Computed values

crystal, symmetry, case, functional, remark, strain enthalpy (at 55% tensile strain) [meV/atom], strain enthalpy (at 57.5% tensile strain) [meV/atom], strain enthalpy (at 60% tensile strain) [meV/atom]
Pt-Al compound PtAl2, #225, "fluorite-type structure, under a constant hydrostatic tension of 2 GPa, in tension along [100], other stresses relaxed, stress and strain counted from the hydrostatic state", r2SCAN meta-GGA, past the first instability in r2SCAN, 1065.1, 1141.9, 1217.5